{"compound": "TiNb2CN2", "space_group": "P-3m1", "system": "(10-10) surface, 5.4 Å film", "method": "DFT-PBE", "work function [eV]": 4.02}
{"compound": "GeSiN2O", "space_group": "Cm", "system": "B_Si, site fraction 1/6", "method": "DFT-PBE", "net spin moment of the cell [μB]": 1, "largest spin moment on one atom [μB]": 0.217}